crystal, case, method, cell length a [Å], length of lattice vector c [Å], ρ_calc [g/cm3], avg. NN distance rNN [Å], d_min(O–first shell) [Å], maximum first-shell bond length around oxygen [Å], experimental value
rutile-type ruthenia, pressure: 3 GPa, GGA-PBEsol, 4.447, 3.086, 7.242, 1.925, 1.925, 1.967, "RuO2 (P42/mnm) at ambient pressure: density 7 g/cm³; RuO2 (tetragonal, P42/mnm) at ambient pressure: a = 4.51, c = 3.11 Å"